Calculated properties

With r²SCAN+U+rVV10, we obtain for CdI2-type NiO₂ a minimum CB to CB+1 separation ΔE_min around the CBM of 1.00 eV, an effective electron mass mn* in the direction of lowest mass of 0.78 m_e, an electron effective mass in the heaviest direction of 1.25 m_e, an energy separation between the CBM and the opposite-spin conduction band edge of 0.00 eV, a vertical energy gap from the conduction band edge to the next band up of 1.16 eV and a smallest energy separation to the next band among states near the valence band maximum of 0.59 eV.
With r2SCAN, we obtain for MgZn₄O₅ (space group I4̄) (remark: or more) a minimum CB to CB+1 separation ΔE_min around the CBM of 5.00 eV and a vertical energy gap from the conduction band edge to the next band up of 5.00 eV.